Computed values

trigonal SnSi$_3$ [P3m1, trigonal] (-2% uniaxial strain along [0001]) was studied in GW (G0W0@r2SCAN) (remark: doubtful), where its calculated band gap equals 0.5 eV.
Within DD-RSH-CAM, monoclinic Sn$_3$GeSe$_4$ [Pm, monoclinic] is found to have a calculated band gap of 0.9 eV.
rhombohedral perovskite LaGaO$_3$ was studied in TASK, where its calculated band gap equals 5.4 eV. In the lab, LaGaO3 (orthorhombic perovskite, Pnma) shows a band gap of 4.4 eV.
trigonal GaAl$_2$P$_2$As [P3m1, trigonal] (+1.5% biaxial strain in the (0001) plane) was studied in HSE06, where its calculated band gap equals 2.1 eV.